Calculated properties

formula & symmetry & system & functional & result \\
\hline
orthorhombic ruthenium diboride & - & -0.5% biaxial strain in the (100) plane & HSE06 & DOS near E$_F$ (about ±0.2 eV) 0.121 states/eV per atom; strain energy per atom 0.971 meV/atom; mean in-plane stress (negative in compression) -3.507 GPa \\
Mg2SiGeO6 & R3 & - & PBEsol & formation enthalpy -2.56 eV per atom \\
CuYSn & P63mc & - & r2SCAN & DOS near E$_F$ (about ±0.2 eV) 0.138 states/eV per atom \\
BrCs$_4$IO & I4mm, tetragonal & - & HSE06 & density ρ 3.861 g cm⁻³; average nearest-neighbor distance ⟨d$_{NN}$⟩ 3.144 Å; cell length a 5.889 Å; cell parameter along the c axis 18.71 Å; d$_{avg}$ (Cs site to first-shell neighbours) 2.891 Å \\